Calculated properties

potassium vanadium molybdenum oxide KVMo2O8 (C2/c) / r2SCAN+U / electron band mass 4.70 m₀
PbNbP2O8 (C2/m) / r2SCAN / Vzz(Pb) -15.6 ×10²¹ V/m² / ηQ(Pb) 0.74 / Vzz(Nb) -8.45 ×10²¹ V/m² / ηQ(Nb) 0.60 / absolute value of the nuclear quadrupole coupling constant of niobium 65.4 MHz / Nb NQR frequency ν_NQR (highest line) 10.6 MHz